scalar-relativistic ωB97M-V predicts that the scandium–thallium neutral-atom pair in isolation (head-on impact, CM-frame energies, lowest electronic state obtained) (remark: not checked against measurements; lacks spin-orbit coupling, which matters here) has an internuclear separation at closest approach for E = 1 eV of 2.261 angstrom, an internuclear separation at closest approach for E = 3 eV of 2.068 angstrom, an internuclear separation at closest approach for E = 10 eV of 1.769 angstrom, an internuclear separation at closest approach for E = 30 eV of 1.471 angstrom and an internuclear separation at closest approach for E = 100 eV of 1.149 angstrom.